HSE06 predicts that Ra3In2UO9 [No. 164] has a theoretical bandgap of 3.1 eV.
r²SCAN gives LiVTeO6 [No. 163] a theoretical bandgap of 1.8 eV.